a mean-field microkinetic model on RPBE//rev-vdW-DF2 (worse than guessing on published processes) gives thermal ALD of NiSi on Ni/Si-terminated NiSi(010) (axes b < a < c) from Ni(CH2CHCH2)2, then Si2H6 (doses: 10 Pa for 2 s then 100 Pa for 10 s, with 5 s purges) (remark: this model missed its lab check; growth from the precursor alone may be false; the precursor already loosens a ligand as it lands; the model has no sink for the precursor's carbon, so any that stays limits growth; saturation is unsure, as dense layers rebuild the surface; unlimited, CVD-like growth from an endless supply of gas, off the film's composition, with solid C favoured; the amount may depend on the film's assumed reach; the precursor alone deposits more if its residues can form a compound) a net growth per cycle of nickel at a deposition temperature of 300 °C of 12 atoms/nm² and a net growth per cycle of silicon at a deposition temperature of 300 °C of 19 atoms/nm². a mean-field microkinetic model on RPBE//rev-vdW-DF2 (worse than guessing on published processes) gives thermal ALD of Ni2Si on Ni-terminated δ-Ni2Si(100) (axes b < a < c) from Ni(dmap)2, then SiH3N(CH3)2 (doses: 10 Pa for 2 s then 100 Pa for 10 s, with 5 s purges, dmap: 1-dimethylamino-2-propoxide) (remark: this model missed its lab check; growth from the precursor alone may be false; the model has no sink for the precursor's carbon, so any that stays limits growth; saturation is unsure, as dense layers rebuild the surface; no growth of Ni2Si, with solid C favoured; that may be false, as this functional puts deposition too far uphill) a net growth per cycle of nickel at a deposition temperature of 100 °C of 0.00 atoms/nm², a net growth per cycle of silicon at a deposition temperature of 100 °C of 0.0077 atoms/nm², a net growth per cycle of nickel at a deposition temperature of 200 °C of 0.00 atoms/nm² and a net growth per cycle of silicon at a deposition temperature of 200 °C of 0.0089 atoms/nm². a mean-field microkinetic model on optB88-vdW//rev-vdW-DF2 (worse than guessing on published processes) predicts that the thermal (non-plasma) ABC-type ALD of Ni on Ni(111) with A = NiCp(NO), B = HI, C = H2 (doses: 10 Pa for 2 s then 100 Pa for 10 s then 100 Pa for 10 s, with 5 s purges) (remark: this model missed its lab check; the model has no sink for the precursor's carbon, so any that stays limits growth; self-limited growth) has a net growth per cycle of nickel at a deposition temperature of 300 °C of 2.8 atoms/nm².